Simulation summary

- Rh2GeAs(111) surface (Pmn2_1): DFT-r2SCAN γ_surf 1.56 J/m²
- V3WRe5Al(105) surface (I4/mmm): DFT-r2SCAN γ_surf 3.59 J/m²